First-principles data

zincblende GaAs (F-43m), hydrogen-nitrogen pair (H_i–N_As)
functional: HSE06
binding energy (positive if they attract) (N_As(0) + H_i(+1) → N_As–H_i(+1)): 1.34 eV
binding energy (positive if they attract) (N_As(0) + H_i(+1) + e⁻ → N_As–H_i(0)): 1.68 eV

hexagonal La2O3 (P-3m1), yttrium-nitrogen pair (YLa–NO)
functional: PBE0
remark: the host may rearrange around N_O–Y_La(+4); N_O(+4) may not be converged
binding energy (positive if they attract) (N_O(+4) + Y_La(0) → N_O–Y_La(+4)): 0.47 eV

cubic In2O3, hydrogen-vacancy pair (H_i–Va_O)
functional: HSE06
binding energy (positive if they attract) (Fermi level at the host's own trapped hole's level): -0.54 eV
binding energy (positive if they attract) (Fermi level at mid-gap): -0.54 eV

α-Al2O3, zirconium-nitrogen pair (ZrAl–NO)
functional: HSE06
remark: N_O–Zr_Al(+4) may not be converged; the host may rearrange around N_O–Zr_Al(+4)
binding energy (positive if they attract) (N_O(+3) + Zr_Al(+1) → N_O–Zr_Al(+4)): -0.41 eV

monoclinic HfO2, vacancy-silicon pair (VO–SiHf)
functional: r2SCAN
remark: some electrons of Si_Hf(-2) may be the host's own
binding energy (positive if they attract) (Si_Hf(-2) + v_O(0) → Si_Hf–v_O(-2)): 0.90 eV

ordered Hf0.5Zr0.5O2 (Pc), vacancy-gallium pair (VO–GaHf), alloy in an ordered configuration
functional: r2SCAN
binding energy (positive if they attract) (Ga_Hf(0) + v_O(+2) → Ga_Hf–v_O(+2)): 0.77 eV
binding energy (positive if they attract) (Ga_Hf(-1) + v_O(+2) → Ga_Hf–v_O(+1)): 1.13 eV
binding energy (positive if they attract) (Ga_Hf(-1) + v_O(0) → Ga_Hf–v_O(-1)): 1.26 eV
binding energy (positive if they attract) (Ga_Hf(-1) + v_O(-1) → Ga_Hf–v_O(-2)): 1.25 eV
binding energy (positive if they attract) (Ga_Hf(-1) + v_O(-2) → Ga_Hf–v_O(-3)): 1.36 eV

β-Ga2O3, hydrogen-carbon pair (H_i–C_O)
functional: HSE06
remark: the host may rearrange around C_O(+2)
binding energy (positive if they attract) (C_O(+2) + H_i(+1) → C_O–H_i(+3)): 0.21 eV

h-BN, hydrogen-vacancy pair (H_i–Va_B)
functional: HSE06
remark: v_B can rearrange into a lower defect
binding energy (positive if they attract) (Fermi level at the valence band's top): 1.90 eV
binding energy (positive if they attract) (Fermi level at mid-gap): 4.58 eV
binding energy (positive if they attract) (between neutral defects): 5.52 eV

monoclinic ZrO2, vacancy-silicon pair (VZr–SiZr)
functional: HSE06
remark: Si_Zr–v_Zr(-4) may not be converged; v_Zr can rearrange into a lower defect
binding energy (positive if they attract) (Si_Zr(0) + v_Zr(-4) → Si_Zr–v_Zr(-4)): 2.13 eV

alpha-quartz SiO2 (P3221), C on O's site next to Zr on Si's site
functional: HSE06
binding energy (positive if they attract) (C_O(0) + Zr_Si(0) → C_O–Zr_Si(0)): -0.53 eV

cassiterite (SnO2), tantalum-fluorine pair (TaSn–FO)
functional: r2SCAN
binding energy (positive if they attract) (F_O(+1) + Ta_Sn(+1) → F_O–Ta_Sn(+2)): -0.36 eV

HfSiO4 (I41/amd), F on O's site next to interstitial H
functional: r2SCAN
remark: the host may rearrange around F_O–H_i(-2); the host may rearrange around F_O(-1)
binding energy (positive if they attract) (F_O(-1) + H_i(-1) → F_O–H_i(-2)): -0.32 eV

wurtzite GaN (P63mc), hydrogen-carbon pair (H_i–C_N)
functional: HSE06
binding energy (positive if they attract) (Fermi level at mid-gap): 1.26 eV
binding energy (positive if they attract) (Fermi level at the conduction band's bottom): 0.52 eV
binding energy (positive if they attract) (between neutral defects): 3.66 eV

rutile GeO2 (P42/mnm), nitrogen-fluorine pair (NO–FO)
functional: PBE0
remark: F_O–N_O(+6) may not be converged; the host may rearrange around F_O–N_O(+6); N_O(+5) can rearrange into a lower defect; N_O(+5) may not be converged; the host may rearrange around N_O(+5)
binding energy (positive if they attract) (F_O(+1) + N_O(+5) → F_O–N_O(+6)): -1.08 eV

4H-SiC (P63mc), vacancy-aluminum pair (VSi–AlSi)
functional: HSE06
remark: Al_Si–v_Si(0) can rearrange into a lower defect; Al_Si–v_Si can rearrange into a lower defect; v_Si can rearrange into a lower defect
binding energy (positive if they attract) (Fermi level at the valence band's top): 0.35 eV
binding energy (positive if they attract) (between neutral defects): 0.35 eV

diamond cubic Si (Fd-3m), In on Si's site next to interstitial Si
functional: HSE06
binding energy (positive if they attract) (Fermi level at the valence band's top): 1.28 eV
binding energy (positive if they attract) (Fermi level at mid-gap): 1.42 eV
binding energy (positive if they attract) (Fermi level at the conduction band's bottom): 0.41 eV
binding energy (positive if they attract) (between neutral defects): 1.46 eV

wurtzite AlN, vacancy-sulfur pair (VN–SN)
functional: PBE0
remark: S_N–v_N(+4) may not be converged
binding energy (positive if they attract) (S_N(+1) + v_N(+3) → S_N–v_N(+4)): -1.25 eV

zincblende InP (F-43m), beryllium-beryllium pair (BeIn–BeIn)
functional: HSE06
remark: the host may rearrange around Be_In–Be_In(0)
binding energy (positive if they attract) (Be_In(-1) + Be_In(-1) + 2 h⁺ → Be_In–Be_In(0)): 0.43 eV

zincblende Si0.5Ge0.5 (F-43m), arsenic-arsenic pair (AsSi–AsSi), alloy in an ordered configuration
functional: r2SCAN
remark: As_Si–As_Si(+2) can rearrange into a lower defect; As_Si–As_Si can rearrange into a lower defect
binding energy (positive if they attract) (As_Si(+1) + As_Si(+1) → As_Si–As_Si(+2)): -0.27 eV

ZnGaInO4 (P2/m), hafnium-gallium pair (HfIn–GaZn), alloy in an ordered configuration
functional: HSE06
binding energy (positive if they attract) (Ga_Zn(+1) + Hf_In(+1) → Ga_Zn–Hf_In(+2)): -0.23 eV